Computed values

amorphous multicomponent oxide with In, Ga and Zn cations in a mole ratio of 10:1:1, O atom (bonded to 3 In; 1.61 Å from the defect) at interstitial H (charge -1; as a hydroxyl; nearest metals In at 2.6 Å, In at 2.6 Å, In at 2.8 Å, In at 2.9 Å and In at 3.0 Å) / r2SCAN meta-GGA (remark: such values missed their lab check; a learned potential made the glass; it may ionize in a larger cell; metals trap two of the electrons, and in HSE06 such forms are almost never as stable as charge +1; includes a lasting rearrangement of the glass) / nuclear quadrupole coupling constant C_Q of ¹⁷O: 2.52 MHz / quadrupole asymmetry parameter η: 0.46